Calculated properties

## Lu$_{3}$TaO$_{7}$ (Cmmm, orthorhombic)
SevenNet-l3i5 (machine-learned potential) results
bulk elastic modulus: 167 GPa

## B2NAs (C2/m)
GFN1-xTB (tight binding) results
volume: 10.2 Å3/atom

## GaTe, 2D sheet
HSE06@PBE results
ionization energy: 5.66 eV

## ordered Na$_{0.5}$Li$_{0.5}$Se (P3m1, trigonal)
DFT-r2SCAN results
volumetric mass density: 3.452 g/cm³
average distance from each atom to its closest neighbor: 2.661 Å
cell parameter a: 4.443 Å
c: 21.14 Å

## clinoenstatite (MgSiO3) (P21/c), +3.6% uniaxial strain along [100], other dimensions held
rigid-ion Morse (force field) results
E$_{strain}$: 8.616 meV per atom
uniaxial stress σ (positive in tension): 6.776 GPa

## ordered Ge$_{0.25}$Si$_{0.75}$O$_{2}$ (C2/m, monoclinic), -1.5% (100) biaxial strain
DFT-PBEsol results
volume: 8.1 Å3/atom

## TiSiC$_{2}$ (P3m1, trigonal), under uniaxial strain of +1.5% in the [1$\bar{1}$00] direction
DFT-PBE results
E$_{strain}$: 2.149 meV per atom
uniaxial stress σ (positive in tension): 4.207 GPa

## B2 NiMn (Pm-3m), at 1.5 GPa
DFT-r2SCAN results
density of states within about 0.2 eV of the Fermi energy: 0.501 states/eV per atom
average electron speed at the Fermi level: 4.754 10⁵ m/s
spin polarization ratio near the Fermi energy: -39.61 %
largest local magnetic moment (spin contribution): 3.817 μB